{"formula": "monoclinic GaIn2Ni7As2", "sg": "C2/m, #12", "xc": "r²SCAN", "width of the energy range where the principal components of Re ε differ in sign [eV]": 0.00, "mean imaginary part of the interband dielectric function from 800 to 2500 nm": 59}
{"formula": "orthorhombic GaAu8Sc2", "sg": "Immm, #71", "xc": "r²SCAN", "width of the energy range where the principal components of Re ε differ in sign [eV]": 0.00, "mean imaginary part of the interband dielectric function from 800 to 2500 nm": 41}
{"formula": "trigonal AgPd2Mg7", "sg": "P3m1, #156", "xc": "r²SCAN", "width of the energy range where the principal components of Re ε differ in sign [eV]": 0.00, "mean imaginary part of the interband dielectric function from 800 to 2500 nm": 37}
{"formula": "orthorhombic GaPdHo", "sg": "Pnma, #62", "xc": "r²SCAN", "width of the energy range where the principal components of Re ε differ in sign [eV]": 0.00, "mean imaginary part of the interband dielectric function from 800 to 2500 nm": 42}
{"formula": "Zr8C3ON3", "sg": "R-3m", "xc": "r²SCAN", "width of the energy range where the principal components of Re ε differ in sign [eV]": 0.00, "mean imaginary part of the interband dielectric function from 800 to 2500 nm": 30}
{"formula": "tetragonal Ga4ZnSr2Ge3", "sg": "P-4m2, #115", "xc": "r²SCAN", "width of the energy range where the principal components of Re ε differ in sign [eV]": 0.26, "mean imaginary part of the interband dielectric function from 800 to 2500 nm": 31}
{"formula": "tetragonal GaNi7Ge2", "sg": "I4/mmm, #139", "xc": "r²SCAN", "width of the energy range where the principal components of Re ε differ in sign [eV]": 0.00, "mean imaginary part of the interband dielectric function from 800 to 2500 nm": 53}
{"formula": "TiNb10", "sg": "C2/m", "xc": "r²SCAN", "width of the energy range where the principal components of Re ε differ in sign [eV]": 0.00, "mean imaginary part of the interband dielectric function from 800 to 2500 nm": 27}
{"formula": "monoclinic Bi3SnIn2", "sg": "P21/m, #11", "xc": "r²SCAN+rVV10", "width of the energy range where the principal components of Re ε differ in sign [eV]": 0.00, "mean imaginary part of the interband dielectric function from 800 to 2500 nm": 90}
{"formula": "tetragonal Sn3Au", "sg": "I4/mmm, #139", "xc": "r²SCAN", "width of the energy range where the principal components of Re ε differ in sign [eV]": 0.00, "mean imaginary part of the interband dielectric function from 800 to 2500 nm": 50}
{"formula": "rhombohedral Ni3CuSe6", "sg": "R3, #146", "xc": "r²SCAN", "width of the energy range where the principal components of Re ε differ in sign [eV]": 0.00, "mean imaginary part of the interband dielectric function from 800 to 2500 nm": 51}
{"formula": "orthorhombic In5Zn3Ca2", "sg": "Ibam, #72", "xc": "r²SCAN", "width of the energy range where the principal components of Re ε differ in sign [eV]": 0.07, "mean imaginary part of the interband dielectric function from 800 to 2500 nm": 23}
{"formula": "YRhGa", "sg": "Pnma", "xc": "r²SCAN", "width of the energy range where the principal components of Re ε differ in sign [eV]": 0.00, "mean imaginary part of the interband dielectric function from 800 to 2500 nm": 40}
{"formula": "tetragonal Au4Mg2YCa", "sg": "P4/mmm, #123", "xc": "r²SCAN", "width of the energy range where the principal components of Re ε differ in sign [eV]": 0.00, "mean imaginary part of the interband dielectric function from 800 to 2500 nm": 29}
{"formula": "hexagonal Au3Ir2Hf3", "sg": "P-62m, #189", "xc": "r²SCAN", "width of the energy range where the principal components of Re ε differ in sign [eV]": 0.00, "mean imaginary part of the interband dielectric function from 800 to 2500 nm": 44}
{"formula": "tetragonal Ga4Pt3PdY2", "sg": "P-4m2, #115", "xc": "r²SCAN", "width of the energy range where the principal components of Re ε differ in sign [eV]": 0.00, "mean imaginary part of the interband dielectric function from 800 to 2500 nm": 47}